Calculations on Sn5GeSi3C3 (Cm) (+2% biaxial strain in the (010) plane) with r2SCAN yield a density of states within about 0.4 eV of the Fermi level of 0.102 states/eV per atom, an energy relative to the unstrained cell of 9.795 meV/atom and a mean in-plane stress, positive in tension of 3.689 GPa.
Calculations on ordered Lu2Hf0.5Zr0.5N3 (C2/m, #12) with SevenNet-l3i5 (machine-learned potential) yield a transverse speed of sound in a polycrystal of 3.289 km/s and an elastic Debye temperature of 465.3 K.
With r2SCAN, we obtain for YCoNiB2 (I-4m2, #119) a resistivity times mean free path, ρλ (along c) of 11.18 10⁻¹⁶ Ω m².
With r2SCAN, we obtain for Ti3C2 (R-3c, #167) a formation energy of -0.82 eV/atom.
With DD-r2SCANH+SOC, we obtain for TlLiZn3O4 (Cm) (on the lattice of TlLiCd3O4) (remark: doubtful: a control may not isolate what it is meant to, or may not be quite as described) a theoretical smallest direct gap of 3.734 eV.
Calculations on MgTiZn2 (Fm-3m, #225) with PBEsol yield a volume of 15.6 Å³/atom.
With PBEsol, we obtain for Ba2AuAlO4 (P4/mmm, #123) a lowest optical phonon at the zone centre (negative if imaginary) of 89.51 cm⁻¹, an onset of strong absorption (10 per μm) of 2.885 eV, a reflectance at 589 nm of 20.42 %, a refractive index at 589 nm of 2.648, an extinction coefficient at 589 nm of 0.028 and a refractive index at 193 nm of 2.333.
With PBEsol, we obtain for In3NAsSb (P3m1) a density of states within about 0.2 eV of the Fermi level of 0.189 states/eV per atom, a Drude plasma energy (mean over directions) of 2.151 eV, a Drude plasma energy (in the basal plane) of 2.467 eV, a resistivity times mean free path, ρλ (mean over directions) of 60.98 10⁻¹⁶ Ω m² and a resistivity times mean free path, ρλ (in the basal plane) of 48.15 10⁻¹⁶ Ω m².